{"compound": "cubic perovskite PbTiO₃", "system": "starting symmetry: Pmmm", "method": "DFT (LDA)", "ΔE (vs. I4/m phase) [meV/atom]": 6.70}
{"compound": "orthorhombic Hg₄ZnS₂Se₃", "space_group": "Imm2", "method": "Stillinger-Weber (force field)", "compression modulus [GPa]": 61}
{"compound": "CdHgS2", "space_group": "P3m1", "system": "+0.8% biaxial strain in the (10-10) plane", "method": "Stillinger-Weber (force field)", "E(ε) − E(0) [meV/atom]": 1.192, "avg. in-plane stress (+ = tension) [GPa]": 0.946}
{"compound": "monoclinic ScCu₃Al₂O₆", "space_group": "C2/m", "method": "DFT-PBEsol", "ΔEf [eV/atom]": -2.18}